Calculated properties

We ran PBEsol on HSE06 geometries on the Na_Al defect in AlN (charge 0, spin 1, about Cs symmetry, nucleus: Al with 4 N at 1.87 to 1.89 Å, 1.89 Å from the atom with the most spin, mean of 2 alike) and found that its aluminum-27 nuclear quadrupole coupling eQV_zz/h is 3.35 MHz and its atomic spin population (Voronoi partitioning) is 0.000 electrons.